an isolated pair of neutral Mg and Si atoms, lowest electronic state found, relative to the separate atoms by scalar-relativistic CCSD(T) (remark: not checked against measurements) → interaction energy at a separation of 0.8 Å 104.0 eV, interaction energy at a separation of 0.9 Å 67.37 eV, interaction energy at a separation of 1 Å 45.88 eV, interaction energy at a separation of 1.1 Å 32.55 eV, interaction energy at a separation of 1.2 Å 23.76 eV, interaction energy at a separation of 1.3 Å 17.60 eV
an isolated pair of neutral Li and Ba atoms, lowest electronic state found, head-on collision, by centre-of-mass energy by scalar-relativistic MP2 (remark: not checked against measurements; less sure, as one determinant describes the pair poorly) → minimum interatomic separation R_min in a collision at 300 eV 0.560 angstrom
Hf0.5Zr0.5O2 in the polar orthorhombic Pca2_1 structure with Al replacing 6.25% and Ga replacing 6.25% of the cations, charge-balanced by vacancies on 3.12% of the O sites, zero external stress, single Hf14Zr14Al2Ga2O62 SQS cell, lowest-lying free (unconstrained) switching path found, 32-f.u. cell by HSE06 on r²SCAN+rVV10 geometries (remark: not checked against measurements; the polar phase is strongly distorted) → ferroelectric switching barrier 86.9 meV per formula unit
reaction Sc(Me-amd)(Cp)* → Sc(Cp)* + Me-amd* on Al/Sc-terminated Al3Sc(111), Me-amd: N,N'-dimethylacetamidinate by harmonic transition-state theory on rev-vdW-DF2 (remark: this method missed its lab check on barriers; no saddle, and the path may rise further) → log10(k1/s⁻¹), forward step, T = 200 °C 5.1, log10(k1/s⁻¹), forward step, T = 300 °C 6.3, log10(k1/s⁻¹), forward step, T = 400 °C 7.1, log₁₀(k_−1/s⁻¹), reverse step, per site with θ = 1 for each reacting adsorbate, T = 300 °C 12.0
In-substituted wurtzite Al0.67Sc0.33N (8.33% cation-site substitution), fully relaxed Al28Sc16In4N48 supercell, one special quasi-random structure by r²SCAN+rVV10 → cell volume divided by the number of cation sites 23.81 Å^3, c/a 1.540, mean wurtzite u value 0.3931
Cl at the coherent Ir(111)/Ru(0001) interface, replacing iridium 0.4 Å away from the interface, one solute atom every 0.77 nm², ruthenium strained 0.5% and 0.5% to fit a 1:1 ratio of surface cells at 0° rotation by r²SCAN (remark: not checked against measurements; an idealized interface, with no sites tried inside the Ru) → segregation energy ΔE_seg from a bulk Ir substitutional site (negative if bound) -0.70 eV
gas-phase reaction Ru(tmm)(CO)2 + Si(CH3)(OSiH3)3 → Ru(Si(OSiH3)3)(CH3)(tmm)(CO)2, second reactant: a molecular model of a methyl; surface modeled: a low-k organosilicate; tmm: trimethylenemethane by transition-state theory with Eckart tunneling on PW6B95-D3(BJ)//ωB97X-D3(BJ) (remark: not checked against measurements; the pair has a much lower bound form, so the molecule may stay on the site instead) → common logarithm of the high-pressure limiting rate coefficient in cm³ molecule⁻¹ s⁻¹ at 100 °C -21.7, common logarithm of the high-pressure limiting rate coefficient in cm³ molecule⁻¹ s⁻¹ at 200 °C -20.7, common logarithm of the high-pressure limiting rate coefficient in cm³ molecule⁻¹ s⁻¹ at 300 °C -20.1, common logarithm of the high-pressure limiting rate coefficient in cm³ molecule⁻¹ s⁻¹ at 400 °C -19.6
SiClN(CH3)2* → N(CH3)2* + SiCl* on TiSi2(021) (C49, Si-term., a < c < b) by rev-vdW-DF2 (remark: this method missed its lab check) → forward activation barrier from the adsorbed reactant 0.28 eV
clean ruthenium (0001) surface, reaction HexSH → C6H13S* + H* (by C-H scission; HexSH = hexanethiol), slab cell with a surface area of 1.01 nm² by optB88-vdW//r²SCAN+rVV10 (remark: not checked against measurements) → ΔEr for forming the adsorbed products from the non-interacting reactants, with the surface annealed -2.03 eV
HfCl4 on amorphous Al2O3 with fluorine at 7.2 per nm², coverage 0.90 per nm², reacted: split into HfCl3 (on F and O) and Cl (on Al), 1 Hf-Cl bond opened by rev-vdW-DF2//r²SCAN+rVV10 (remark: not checked against measurements; one small patch, and a learned potential made the glass; the surface is metastable, as it has a lower form; other products may be lower) → energy of reactive adsorption from the gas phase, negative for exothermic adsorption -1.42 eV
a shorted capacitor of wurtzite AlN (0001) between CoAl(110) electrodes, 8 cation planes thick, CsCl-type CoAl strained to fit the film, abrupt single-domain model, planes counted from the interface that the polarization points away from by r²SCAN+rVV10 (remark: not checked against measurements) → polar cation–anion offset (out of plane, cation plane no. 1) 0.59 angstrom, polar cation–anion offset (out of plane, cation plane no. 2) 0.59 angstrom, polar cation–anion offset (out of plane, cation plane no. 3) 0.60 angstrom, polar cation–anion offset (out of plane, cation plane no. 4) 0.60 angstrom, polar cation–anion offset (out of plane, cation plane no. 5) 0.60 angstrom, polar cation–anion offset (out of plane, cation plane no. 6) 0.60 angstrom
gas-phase reaction Co(acac)(C2H4)2 + H2 → CoH(C2H4)2 + Hacac, acac: acetylacetonato by CCSD(T)//PBE0-D3(BJ) (remark: not checked against measurements; a ground state's spin is unsure) → enthalpy change of the reaction at 298 K 164.4 kJ mol⁻¹